First-principles data

Hf$_{3}$W$_{3}$C$_{5}$ (Cm), neutral C vacancy defect (Vac$_\text{C}$) (site 2 of 3), calculated in a cell of 33 atoms
functional: r2SCAN
electronic density of states near the Fermi level (within about 0.4 eV): 0.330 states/eV per atom

Hf$_{2}$Ti$_{3}$CN$_{4}$ (R$\bar{3}$m), neutral N vacancy defect (Vac$_\text{N}$) (next to 6 Ti), calculated in a cell of 40 atoms
functional: PBEsol
electronic density of states near the Fermi level (within about 0.4 eV): 0.355 states/eV per atom

In2PSb (R3m)
functional: PBE
electronic density of states near the Fermi level (within about 0.4 eV): 0.059 states/eV per atom

NiAuIn$_{2}$ (C2/m)
functional: PBEsol
electronic density of states near the Fermi level (within about 0.4 eV): 0.412 states/eV per atom
isotropic shear modulus μ (Hill approximation): 38.38 GPa
E$_{VRH}$: 102.8 GPa
Poisson's ratio (Voigt–Reuss–Hill average): 0.340

Zr$_{2}$CoFeIn (Cmmm)
functional: PBE
electronic density of states near the Fermi level (within about 0.4 eV): 0.945 states/eV per atom
spin polarization near E$_{F}$: -12.94 %
maximum site-projected spin moment: 1.984 μ_B

WGeSi (I4mm), neutral Si vacancy defect (Vac$_\text{Si}$), calculated in a cell of 27 atoms
functional: PBE
electronic density of states near the Fermi level (within about 0.4 eV): 0.348 states/eV per atom

SrCo$_{2}$As$_{2}$ (I4/mmm)
functional: WC
electronic density of states near the Fermi level (within about 0.4 eV): 0.754 states/eV per atom
spin polarization near E$_{F}$: 14.89 %
maximum site-projected spin moment: 0.478 μ_B

PdNiSi$_{2}$ (Pmm2), Si-site C (C$_\text{Si}$) (next to 2 Ni, 4 Pd and 4 Si), 12.5% C substitution
functional: PBEsol
electronic density of states near the Fermi level (within about 0.4 eV): 0.315 states/eV per atom

GeSi3C3Sn (P3m1), N substituting for C (next to 3 Si and 1 Sn), 1 in 12
functional: PBE
electronic density of states near the Fermi level (within about 0.4 eV): 0.176 states/eV per atom

NbWSe$_{4}$ (P$\bar{3}$m1), Se-site Cl (Cl$_\text{Se}$) (site 4 of 4), substituted fraction x = 1/24
functional: GFN1-xTB (tight binding)
electronic density of states near the Fermi level (within about 0.4 eV): 0.512 states/eV per atom

ZrTa$_{2}$C$_{3}$ (P$\bar{3}$m1)
functional: r2SCAN
electronic density of states near the Fermi level (within about 0.4 eV): 0.281 states/eV per atom

ordered Sn$_{3}$Ge$_{1.5}$Si$_{0.5}$Pb (C2)
functional: PBEsol
electronic density of states near the Fermi level (within about 0.4 eV): 0.156 states/eV per atom

CdSnP$_{2}$ (cadmium tin phosphide) (R3m)
functional: PBE
electronic density of states near the Fermi level (within about 0.4 eV): 0.154 states/eV per atom

CuZnS2 (P3m1), neutral Zn-on-Cu antisite, under +2% of biaxial strain in the (0001) plane, 36-atom cell
functional: PBEsol
electronic density of states near the Fermi level (within about 0.4 eV): 0.468 states/eV per atom

ordered Sn$_{0.75}$Ge$_{0.25}$ (P$\bar{4}$m2), (001) biaxial strain, ε$_{∥}$ = -1.6%
functional: r2SCAN
electronic density of states near the Fermi level (within about 0.4 eV): 0.071 states/eV per atom

PtSeTe (P3m1), neutral Pt-on-Te antisite, 27-atom cell
functional: rev-vdW-DF2
electronic density of states near the Fermi level (within about 0.4 eV): 0.327 states/eV per atom

rock-salt niobium monocarbide
functional: PW91
electronic density of states near the Fermi level (within about 0.4 eV): 0.355 states/eV per atom

ordered Hf$_{0.2}$Ti$_{0.8}$N (C2/m), N-site C (C$_\text{N}$) (next to 1 Hf and 5 Ti), substituted fraction x = 1/15
functional: PBE
electronic density of states near the Fermi level (within about 0.4 eV): 0.375 states/eV per atom

Nb$_{2}$Cr$_{2}$CN (P2$_{1}$/m)
functional: PBEsol
electronic density of states near the Fermi level (within about 0.4 eV): 0.456 states/eV per atom

In$_{6}$N$_{5}$P (P3m1), In-site Sn (Sn$_\text{In}$) (site 2 of 6), substituted fraction x = 1/24
functional: r2SCAN
electronic density of states near the Fermi level (within about 0.4 eV): 0.072 states/eV per atom

ordered Sn$_{0.5}$Ge$_{0.25}$Si$_{0.25}$ (Pmm2)
functional: r²SCAN+SOC
electronic density of states near the Fermi level (within about 0.4 eV): 0.061 states/eV per atom

Sn2AsP (P4/mmm)
functional: PBE
electronic density of states near the Fermi level (within about 0.4 eV): 0.363 states/eV per atom
isotropic shear modulus μ (Hill approximation): 35.75 GPa
E$_{VRH}$: 91.27 GPa
formation energy referenced to the Fm$\bar{3}$m phases of SnP and SnAs: 14.04 meV atom⁻¹
Poisson's ratio (Voigt–Reuss–Hill average): 0.277
polycrystalline longitudinal sound velocity: 4.343 km/s

NbSSe (P$\bar{6}$m2), Se-site I (I$_\text{Se}$), substituted fraction x = 1/8
functional: PBE+D3(BJ)
remark: doubtful
electronic density of states near the Fermi level (within about 0.4 eV): 0.608 states/eV per atom

Si7C (C2/m), neutral Si vacancy (site 5 of 7), 32-atom cell
functional: PBEsol
electronic density of states near the Fermi level (within about 0.4 eV): 0.168 states/eV per atom

In$_{2}$Ga$_{2}$P$_{3}$Bi (Cm)
functional: PBE
electronic density of states near the Fermi level (within about 0.4 eV): 0.103 states/eV per atom

HfMoN$_{2}$ (P3m1), Hf-site Zr (Zr$_\text{Hf}$), substituted fraction x = 1/9
functional: r2SCAN
electronic density of states near the Fermi level (within about 0.4 eV): 0.516 states/eV per atom

Se (selenium) (Pbam), substitutional I atom (I$_\text{Se}$), 12.5% I substitution
functional: PBEsol
remark: doubtful
electronic density of states near the Fermi level (within about 0.4 eV): 0.374 states/eV per atom

Mn$_{2}$IrGe (F$\bar{4}$3m), Ge-site Sn (Sn$_\text{Ge}$), substituted fraction x = 1/8
functional: r2SCAN
electronic density of states near the Fermi level (within about 0.4 eV): 0.821 states/eV per atom
spin polarization near E$_{F}$: -40.30 %
net spin magnetisation per cell: 56.19 μ_B
maximum site-projected spin moment: 3.430 μ_B

Ni (Fm-3m), Cd substituting for Ni, 1 in 27
functional: r2SCAN
electronic density of states near the Fermi level (within about 0.4 eV): 1.191 states/eV per atom
spin polarization near E$_{F}$: -72.32 %
net spin magnetisation per cell: 17.37 μ_B
maximum site-projected spin moment: 0.779 μ_B

Hf3W3Sb2 (R32), Ge substituting for Sb, 25% Ge
functional: PBEsol
electronic density of states near the Fermi level (within about 0.4 eV): 0.600 states/eV per atom

ordered CdS$_{0.75}$Te$_{0.25}$ (R$\bar{3}$m)
functional: PBEsol
remark: doubtful
electronic density of states near the Fermi level (within about 0.4 eV): 0.165 states/eV per atom

V$_{4}$GaS$_{8}$ (F$\bar{4}$3m)
functional: PBE
remark: doubtful
electronic density of states near the Fermi level (within about 0.4 eV): 0.400 states/eV per atom